DFT-HSE06 predicts that the Ge(Al)–Hᵢ center in sapphire (Al₂O₃) (defect charge -1, electron spin 1/2, point symmetry ~C3) has a sum of Al atomic spin populations of 0.01 electrons, a sum of Ge atomic spin populations of 0.47 electrons, a sum of H atomic spin populations of 0.06 electrons and a sum of O atomic spin populations of 0.46 electrons.

r2SCAN+rVV10 gives Pca2₁ ZrO₂ with 18.8% Bi on cation sites, compensated by vacancies on 4.69% of O sites (stress-free, Zr₂₆Bi₆O₆₁ SQS supercell, one configuration) (remark: not checked against measurements; a more distorted form of the stress-free polar phase is lower; uncertain, as one strain is very soft) a bulk modulus (Voigt–Reuss–Hill average) of 154 GPa and a VRH shear modulus of 67 GPa.

DFT-PBEsol predicts that H on O's site in a stack of amorphous HfO2 between W(110) electrodes with 6.2 more O per nm² (1.3 Å from the electrode's outer plane at interface 1, at a site bonded to 1 Hf + 2 W, 8.8×10¹³ per cm²) (remark: one site in one model; not checked against measurements) has an E^f at EF of the metal electrode, vs. H₂ and O₂ molecules of 3.59 eV.

B2GP-PLYP-D3(BJ)//ωB97X-D3(BJ) predicts that the gas-phase dissociation BBr3(PMe3) → BBr2(PMe3) + Br (remark: not checked against measurements) has a BDE at 0 K of 3.92 eV.

LAK on r2SCAN geometries predicts that a Ga atom (bonded to 4 O; 2.39 Å from the defect) at interstitial H (charge +1; as a hydroxyl; nearest metals Zn at 2.4 Å, Ga at 2.4 Å, In at 2.4 Å, Ga at 2.8 Å and In at 2.8 Å) in amorphous In-Ga-Zn oxide (In:Ga:Zn = 1:2:1) (remark: such values missed their lab check; a learned potential made the glass) has a ⁷¹Ga QCC (C_Q) of 20.4 MHz.

PBEsol + transition-state theory with r2SCAN vibrations predicts that an isolated Al adatom on C15-structured Al₂Ca(311) with Ca termination (non-reconstructed surface, lowest-γ termination) (remark: the same calculation in r2SCAN missed its lab check on pure metals' adatoms; this ideal face wouldn't be stable in equilibrium) has a log10 of the defect diffusivity along [01̄1] in cm²/s at 300 °C of -9.4.

r2SCAN molecular dynamics predicts that the recoil ejection of H3O from the surface of α-quartz SiO2(0001) with 9.7 geminal silanols per nm², then modified (added HCl: 4.2 per nm²) (kick along the outward normal to the group H3O as a whole, which has no covalent bonds to the surface and whose O is outermost, 1.44 nm² cell at 0 K, one trajectory after a recoil of 7.099 eV) has a largest displacement of any substrate atom when the H₃O fragment breaks free of the surface of 0.14 angstrom.

rev-vdW-DF2 predicts that the reaction cyclo[CH2CH2CH2CHCH]* → cyclo[CH2CH2CHCHCH]* + H* on Ru(0001) (remark: not checked against measurements) has a reaction energy relative to isolated adsorbed species, without coadsorbate interactions of -0.39 eV.

DFT-r2SCAN predicts that an O atom (bonded to 3 In at 2.09 to 2.11 Å) in non-crystalline In₂O₃ (non-defective cell, melt-quench realization 1) (remark: such values missed their lab check; a learned potential made the glass) has a NQCC C_Q for ¹⁷O of 5.74 MHz and a quadrupolar asymmetry parameter ηQ of 0.28.

DFT-PBEsol gives the close-packed step with a triangular microfacet (type B) between (111) terraces of NiSi₂ (fluorite structure, unreconstructed, terrace ending in a whole Si-Ni-Si layer, one layer high, from the vicinal (331) surface with terraces 7.7 Å wide, second lowest-energy edge termination in PBEsol at midway chemical potentials, whose least coordinated atom is Ni with 4 neighbours, with 1 fewer Si atom per period than the crystal and its terraces would have, for the Ni atom with 4 neighbours within 2.80 Å) a displacement Δz from the ideal bulk site along the outward normal of the vicinal surface of -0.19 angstrom, a mean signed deviation of bond lengths from their bulk values of -3.3 % and a centroid of the occupied d-projected DOS with respect to EF of -2.09 eV.

DFT-PBEsol predicts that P42/nmc-phase Hf₀.₅Zr₀.₅O₂ whose cation sites are 6.25% Ca and whose O sites are 3.12% vacant, the vacancies compensating the dopant (coherent with the (111) plane of the polar phase at +2% biaxial strain, in its own most stable orientation, one SQS supercell (Hf₁₅Zr₁₅Ca₂O₆₂)) (remark: not checked against measurements; the tetragonal cell is distorted, and is tetragonal only on average) has an ε∞ (mean) of 5.18.

r2SCAN+rVV10 predicts that polar orthorhombic (Pca21) Hf0.5Zr0.5O2 with uncompensated vacancies on 3.12% of the O sites ((111) film at +2% biaxial strain, one quasi-random Hf16Zr16O62 cell) has a V/N_cation of 34.16 Å³, an average polar distortion amplitude per anion, measured from the fluorite positions of 0.285 angstrom and a half the trace of the in-plane stress tensor (tensile positive) of 6.8 GPa.